According to PBEsol ΔSCF on r2SCAN+rVV10 geometries, a surface Ti atom (bonded to 6 Si, and to F and N of the adsorbate; 0.1 Å above the adsorbate-free surface's top heavy atom) beside reacted NF3 (split into N (on Si and Ti), F (on Si) and 2 × F (on Ti)) on bare C54-TiSi2(001) (coverage 0.64 per nm²) (remark: its lab check passed, but had no case like this; the thin slab distorts; the surface is metastable, as it has a lower form; other products may be lower) has a Ti 2p3/2 core-level shift with respect to the substrate line of 1.22 eV. At the r2SCAN ΔSCF on r2SCAN+rVV10 geometries level, a surface Ti atom (bonded to 5 N, and to O of the adsorbate; 0.1 Å below the adsorbate-free surface's top heavy atom) beside intact adsorbed AlMe2(OiPr) on clean (100)-oriented TiN surface (surface coverage 0.86 nm⁻²) (remark: its lab check passed, but had no case like this) shows a Ti 2p3/2 core-level shift with respect to the substrate line of 0.20 eV, a Ti 2p3/2 CLS in the initial-state approximation, relative to the substrate peak of 0.28 eV and a Ti 2p3/2 core-level shift from the substrate line (final-state part only) of -0.08 eV.